[rev-vdW-DF2] InGa3N3Sb (space group P3m1, #156), (0001) biaxial strain, ε = +2%: out-of-plane strain ε_⊥ for the (0001) orientation = -0.681 %
[PBE] In2GaAlO4 (space group P-31m), -1.5% biaxial strain in the (0001) plane, other dimensions held: calculated bandgap energy = 0.00 eV
[PBEsol] cubic caesium lead bromide, ε_[110] = +3%, uniaxial: energy relative to the unstrained structure = 1.579 meV/atom, uniaxial stress σ (positive in tension) = 0.441 GPa
[rev-vdW-DF2] MoSeTe (space group P3m1), +0.75% biaxial strain in the (0001) plane: atomic volume = 23.2 A^3/atom
[SevenNet-l3i5 (machine-learned potential)] AgCuPtSn (space group F-43m, #216): formation energy per atom = -0.15 eV per atom
[SevenNet-0 (machine-learned potential)] NaAg4Sn2 (space group R-3m, #166): lowest Γ-point phonon frequency excluding acoustic modes (imaginary reported as negative) = 28.83 1/cm
[GLLB-SC] Ge3HfO8 (space group Immm, #71): calculated bandgap energy = 3.58 eV
[PET-OMAD-S (machine-learned potential)] Rb2Ge2Cl3Br3 (space group P-4m2, #115): formation energy per atom = -1.26 eV per atom